First-principles data

At the PBEsol with a finer k-mesh on r²SCAN+rVV10 geometries level, a ferroelectric Pca2_1 ZrO$_{2}$(111) film sandwiched between Ru(0001) electrodes under short-circuit conditions (6 cation planes thick, hcp Ru strained to fit the film, abrupt single-domain model, polarization counted from cubic fluorite, with 1/2 O added for each outermost cation at its top interface, at the bottom electrode) (remark: the same calculation in r2SCAN+rVV10 missed its lab check; includes any change in the interface's bonding) shows an electron barrier change ΔΦ$_{n}$ upon polarization switching (away from the electrode minus toward it) of -0.18 eV.

According to r²SCAN on HSE06 geometries, F on O's site next to Hf on Y's site in cubic Y2O3 [Ia-3] (charge -1, spin 1/2, on the Y site with 6 O at a mean 2.28 Å, about C1 symmetry, nucleus: Y with 6 O at 2.24 to 2.38 Å, 3.71 Å from the atom with the most spin) (remark: hardly checked against measurements for such a metal; the orbital term is left out, and may be large; the isotropic part lacks core polarization) has a ⁸⁹Y isotropic hyperfine coupling constant of -18.3 MHz and an anisotropic ⁸⁹Y hyperfine parameter b (A∥ = a + 2b) of -3.09 MHz.

According to PBEsol on HSE06 geometries, a Hf vacancy neighboring a W substitutional on Hf in baddeleyite-type hafnium dioxide (charge -1, spin 1/2, about C1 symmetry, nucleus: Hf with 7 O at 2.05 to 2.26 Å, 3.63 Å from the atom with the most spin) (remark: this charge is never the stable one) has a spin-up minus spin-down electron count in the atom's Voronoi cell of 0.000 electrons.

At the DD-PBE0 on HSE06 geometries level, a Li substitutional on Al neighboring a Hf substitutional on Al in wurtzite aluminum nitride [No. 186] (q = 0, S = 1/2, approximately C1 symmetry) shows a total spin-up minus spin-down population of the Al atoms of 0.00 electrons, a total spin-up minus spin-down population of the Hf atoms of 0.00 electrons, a total spin-up minus spin-down population of the Li atoms of 0.03 electrons and a total spin-up minus spin-down population of the N atoms of 0.96 electrons.

At the r²SCAN+rVV10 level, the etch step *Zr + *OH + HI(g) → *Zr-I + H2O(g) (HI turning OH into H2O) on hydroxylated m-ZrO$_{2}$(-111) (2.3 terminal OH, 2.3 bridging OH, 2.3 H$_{2}$O per nm²) (in-plane cell area of 1.33 nm²) shows a d(Zr–I) of the new bond in the product of 3.07 Å.

According to DFT (r2SCAN), H at the Σ5 symmetric tilt grain boundary on the (210) plane with [001] tilt axis in fcc Au (one segregated atom for every 0.76 nm² of boundary) (remark: only its sign was checked against measurements) has a Rice-Wang ΔW$_{sep}$ per solute, most favorable free-surface site on either side of the fracture (< 0 embrittling) of -0.56 eV and a W$_{sep}$(segregated) − W$_{sep}$(clean), solute at the lowest-energy site on either fracture surface of -0.12 J m⁻².

According to PBEsol on rescaled r²SCAN geometries, a freestanding 1.12-nm-thick (111)-oriented thin film of cubic ruthenium aluminide (RuAl) [No. 221] (ordered array of 6.5 oxygen adatoms per nm² on the upper face of 13 atomic layers ending in aluminum on both sides) (remark: this method missed its lab check on elements' work functions) has a WF (avg. of top and bottom faces) of 5.13 eV.

According to rev-vdW-DF2, the band of the antisymmetric C-H stretch of CH3 bonded to Si (4 modes per cell) at the reacting site after the step O-H* + SiMe3(OMe) → O-SiMe2(OMe)* + CH4 on (101)-oriented alpha-cristobalite SiO$_{2}$ with 4.9 Q3 Si-OH surface sites per nm² (simulation cell of 1.6 nm²) (remark: the product may have lower forms) has an average length of the bonds undergoing the stretching vibration of 1.102 Å.

At the DFT (r2SCAN) level, an In atom (bonded to 5 O; 3.75 Å from the defect) at interstitial H (charge -1; as a hydroxyl; nearest metals Ga at 2.5 Å, In at 2.7 Å, In at 2.9 Å, In at 2.9 Å and In at 3.0 Å) in amorphous In-Ga-Zn oxide (In:Ga:Zn = 3:2:1) (remark: such values missed their lab check, which had only other elements; a learned potential made the glass; it may ionize in a larger cell; metals trap two of the electrons, and in HSE06 such forms are almost never as stable as charge +1; includes a lasting rearrangement of the glass) shows a quadrupole coupling constant C_Q of ¹¹⁵In of -249 MHz and an EFG asymmetry parameter η of 0.64.

At the HSE06 ΔSCF on r²SCAN+rVV10 geometries level, a C atom (bonded to H, O and 2 C) of intact adsorbed iPrOH on clean GaAs(110) surface (θ = 0.74 nm⁻²) (remark: its lab check passed, but had no case like this) shows a C 1s core-level binding energy (CLBE, from the surface's pre-adsorption vacuum level, aligned to one measured peak) of 292.06 eV.

At the dielectric-dependent range-separated hybrid r²SCAN level, an adatom of Ga on free-standing monolayer 2H-WS2 (remark: depends on the cell's size; such values missed their lab check) shows an acceptor ionization energy (0/−1) of 2.99 eV, a (0/−1) thermodynamic transition level below the conduction band edge of -0.07 eV and an absolute (0/-1) transition level (vacuum level = 0) of -3.44 eV.

According to DFT (PBEsol), Zr randomly substituted for Si in orthorhombic nickel monosilicide (NiSi) [No. 62] (c = 12.0/100 per lattice site, or 24% relative to Si sites only) (remark: the lattice partly rebuilt itself on relaxing; a cell changed shape, which a film might not allow; not fully relaxed) has a volumetric mass density of 6.68 g/cm³ and a (V − V$_{perfect}$)/V$_{perfect}$ at equal number of lattice sites (uncertainty ≥ 0.5 pp) of 7.0 %.